Within r2SCAN, a Zn atom (bonded to 5 O; to 4 O without the defect; 4.00 Å from the defect) at interstitial H (charge -1; as H on metal; nearest metals Zn at 1.8 Å, In at 2.0 Å, Ga at 2.8 Å, Ga at 3.1 Å and In at 3.2 Å) in InGaZnO4 (amorphous) (remark: such values missed their lab check; a learned potential made the glass; usually not the lowest form at this charge) is found to have a ⁶⁷Zn quadrupolar coupling constant C_Q of -21.8 MHz and a quadrupole asymmetry parameter η of 0.50.